Calculated properties

Formula, Symmetry, Theory, Calculated largest gap near E_F [eV], Calculated E_LUMO − E_HOMO [eV]
rhombohedral CdCsN3O6, "R3, rhombohedral", DD-r2SCANH, 6.508, 6.508